Computed values

When Ir3Rh5 (P4/mmm) is calculated with DFT-PBEsol, the lowest ω_opt(Γ) (< 0 if imaginary) is 70.88 cm⁻¹.
When V2CSn MAX phase (P63/mmc) is calculated with PET-MAD-S 1.6 (machine-learned potential), the lowest ω_opt(Γ) (< 0 if imaginary) is 76.82 cm⁻¹.
We ran DFT-PBEsol on BaCuSbSe3 (P21/m, #11) and found that its lowest ω_opt(Γ) (< 0 if imaginary) is 37.07 cm⁻¹.
When GaAl2As3 (Cmc21, #36) is calculated with DFT-PBEsol, the lowest ω_opt(Γ) (< 0 if imaginary) is 61.12 cm⁻¹.
When Ca2RhZn3 (P63/mmc, #194) is calculated with MACE-MPA-0 (machine-learned potential), the lowest ω_opt(Γ) (< 0 if imaginary) is 74.47 cm⁻¹.
When Sc3BiTe2 (I4/mmm, #139) is calculated with PET-OMAD-S (machine-learned potential), the lowest ω_opt(Γ) (< 0 if imaginary) is 49.01 cm⁻¹.
When Sr2MnO3F (P4/nmm) is calculated with MACE-MPA-0 (machine-learned potential) (remark: not the ground state), the lowest ω_opt(Γ) (< 0 if imaginary) is 50.31 cm⁻¹.
We ran DFT-PBEsol on Ti4Ni2P3 (Amm2) and found that its lowest ω_opt(Γ) (< 0 if imaginary) is 170.2 cm⁻¹.
We ran DFT-PBEsol on Cd5SeTe4 (Imm2) and found that its lowest ω_opt(Γ) (< 0 if imaginary) is 29.29 cm⁻¹.
We ran MACE-MPA-0 (machine-learned potential) on CaMg5Sn6 (C2/m, #12) (remark: doubtful) and found that its lowest ω_opt(Γ) (< 0 if imaginary) is 31.95 cm⁻¹.
When Ca4YSe5 (I4/m, #87) is calculated with DFT-PBEsol, the lowest ω_opt(Γ) (< 0 if imaginary) is 91.97 cm⁻¹.
When ThOPo (P4/nmm, #129) is calculated with rVV10, the lowest ω_opt(Γ) (< 0 if imaginary) is 56.22 cm⁻¹.